DFT results

r²SCAN run on In2Ca6NF (#225) finished: bare Drude plasma energy = 3.66 eV, lowest plasmon energy = 1.25 eV, width Δ(ħω) of the transparency band above the plasmon = 0.03 eV, percentage of solar radiation absorbed by an opaque slab = 60 %, visible transmittance T_vis at a film thickness of 10 nm = 52 %, mean ε2 over 800–2500 nm (interband only, no Drude term) = 1.2
r²SCAN run on Al3Ni3Zr2Sc (#38) finished: bare Drude plasma energy = 3.45 eV, lowest unscreened intraband plasma energy over electric-field directions = 2.14 eV, lowest plasmon energy = 16.09 eV, percentage of solar radiation absorbed by an opaque slab = 43 %, visible transmittance T_vis at a film thickness of 10 nm = 17 %, energy width ΔE of the hyperbolic window = 0.23 eV
r²SCAN run on AgPd2Sb2 (#12) finished: bare Drude plasma energy = 5.03 eV, lowest unscreened intraband plasma energy over electric-field directions = 4.22 eV, lowest plasmon energy = 13.24 eV, −Re(ε)/Im(ε) at a wavelength of 633 nm = 0.75, percentage of solar radiation absorbed by an opaque slab = 33 %, visible transmittance T_vis at a film thickness of 10 nm = 29 %
r²SCAN run on Sr2Rh4IrSn3 (P-4m2) finished: bare Drude plasma energy = 2.99 eV, lowest unscreened intraband plasma energy over electric-field directions = 2.81 eV, lowest plasmon energy = 13.60 eV, −Re(ε)/Im(ε) at a wavelength of 633 nm = 0.25, percentage of solar radiation absorbed by an opaque slab = 43 %, visible transmittance T_vis at a film thickness of 10 nm = 31 %
r²SCAN run on PdNi5 (#65) finished: bare Drude plasma energy = 6.91 eV, lowest unscreened intraband plasma energy over electric-field directions = 6.77 eV, −Re(ε)/Im(ε) at a wavelength of 633 nm = 0.79, percentage of solar radiation absorbed by an opaque slab = 25 %, visible transmittance T_vis at a film thickness of 10 nm = 20 %, energy width ΔE of the hyperbolic window = 0.00 eV
r²SCAN run on Al2GaCu2Ba (#63) finished: bare Drude plasma energy = 3.12 eV, lowest unscreened intraband plasma energy over electric-field directions = 1.88 eV, lowest plasmon energy = 12.04 eV, percentage of solar radiation absorbed by an opaque slab = 42 %, visible transmittance T_vis at a film thickness of 10 nm = 17 %, energy width ΔE of the hyperbolic window = 0.00 eV
r²SCAN run on Ni4BaSb12 (#204) finished: bare Drude plasma energy = 3.90 eV, lowest plasmon energy = 14.80 eV, percentage of solar radiation absorbed by an opaque slab = 39 %, visible transmittance T_vis at a film thickness of 10 nm = 18 %, mean ε2 over 800–2500 nm (interband only, no Drude term) = 36
r2SCAN+rVV10 run on CaLa4Y3Te8 (R-3m) finished: bare Drude plasma energy = 4.19 eV, lowest unscreened intraband plasma energy over electric-field directions = 4.09 eV, lowest plasmon energy = 14.99 eV, −Re(ε)/Im(ε) at a wavelength of 633 nm = 0.15, percentage of solar radiation absorbed by an opaque slab = 52 %, visible transmittance T_vis at a film thickness of 10 nm = 77 %